DFT results

DFT-r2SCAN run on hexagonal KAuBr2 [P6_3/mmc] finished: heat of formation = -1.11 eV/atom
DFT (LDA) run on InGa3S4Te2 [Cm] (remark: doubtful: it includes the strain energy of another functional's geometry) finished: heat of formation = -0.57 eV/atom